Q: What does HSE06@PBE give for ZnGeCl6 in R-3, No. 148 (at the lattice parameters of ZnSnCl6)?
A: The computed smallest direct gap is 2.272 eV.